Calculated properties

TiTaSe [P4/nmm] by r²SCAN+rVV10 => ε′(633 nm) 6.8, imaginary part of the dielectric constant at a wavelength of 633 nm 13
Zr3Rh2PtZn3 [P-62m] by r2SCAN => ε′(633 nm) 3.1, imaginary part of the dielectric constant at a wavelength of 633 nm 21
BaIr2Ga2B [P4/mmm, #123] by r2SCAN => ε′(633 nm) 6.7, imaginary part of the dielectric constant at a wavelength of 633 nm 17
ScPt2 [Pnma, #62] by r2SCAN => ε′(633 nm) 0.74, imaginary part of the dielectric constant at a wavelength of 633 nm 22
SrMg3Cu [P21/m, #11] by r2SCAN => ε′(633 nm) -16, imaginary part of the dielectric constant at a wavelength of 633 nm 13
Ca2NiPt3Sb4 [P-4m2] by r2SCAN => ε′(633 nm) -3.2, imaginary part of the dielectric constant at a wavelength of 633 nm 10
TiPdPt2 [P4/mmm, #123] by r2SCAN => ε′(633 nm) 12, imaginary part of the dielectric constant at a wavelength of 633 nm 46
PrZn [Pm-3m] by r2SCAN => ε′(633 nm) -2.2, imaginary part of the dielectric constant at a wavelength of 633 nm 20
PtRhS4 [C2/m, #12] by r²SCAN+rVV10 => ε′(633 nm) 10, imaginary part of the dielectric constant at a wavelength of 633 nm 12
La2Pd2Ga [P4/mbm] by r2SCAN => ε′(633 nm) -3.0, imaginary part of the dielectric constant at a wavelength of 633 nm 14
NbMn [Pm-3m, #221] by r2SCAN => ε′(633 nm) 19, imaginary part of the dielectric constant at a wavelength of 633 nm 49
CaPt2Bi2 [P21/m] by r²SCAN+rVV10 => ε′(633 nm) -2.0, imaginary part of the dielectric constant at a wavelength of 633 nm 15
Ca2MgAg3Ga4 [P-4m2, #115] by r2SCAN => ε′(633 nm) -15, imaginary part of the dielectric constant at a wavelength of 633 nm 7.3
Ca2ZnSn3 [P63/mmc, #194] by r2SCAN => ε′(633 nm) 25, imaginary part of the dielectric constant at a wavelength of 633 nm 30
BaAuSnGe2 [I4mm, #107] by r2SCAN => ε′(633 nm) -3.9, imaginary part of the dielectric constant at a wavelength of 633 nm 17
Ag2Au4Sn3 [C2/m, #12] by r2SCAN => ε′(633 nm) -14, imaginary part of the dielectric constant at a wavelength of 633 nm 19